{"formula": "AgCu3Ni8Sn4", "sg": "P4/mmm", "case": "gallium replacing tin (next to 4 Ag, 2 Cu and 8 Ni), 1 in 8", "xc": "r²SCAN+SOC", "density of states within about 0.4 eV of the Fermi level [states/eV per atom]": 0.552}